First-principles data

Compound; Case; Functional; Remark; Electron affinity [eV]
tin disulfide (SnS2); sheet; LDA; -; 5.4
CrGaS2Br2; sheet; HSE06; doubtful; 5.1
Ga3TeSeS; sheet; LDA; -; 4.0
CdTeMoO6; sheet, -1.5% in-plane uniaxial strain perpendicular to the shortest lattice vector; LDA; -; 5.2
ordered InSe0.75S0.25; sheet; LAK; doubtful; 4.1
YSbTe2Se; sheet; PBEsol; doubtful; 4.8
HgZnBr4; sheet, on the lattice of CdZnBr4; MS2; -; 4.6
GeSb2Se4; sheet; HSE06; doubtful; 5.5
tungsten ditelluride (WTe2); sheet; rev-vdW-DF2; -; 3.1
SnHgSe2; sheet; HSE06@PBE; doubtful; 4.0
Ga3Te2Se; sheet, both in-plane lattice constants changed by +3%; PBE; doubtful; 4.1
molybdenum(VI) oxide (MoO3); sheet, both in-plane lattice constants changed by +2%; HSE06@PBE; -; 6.2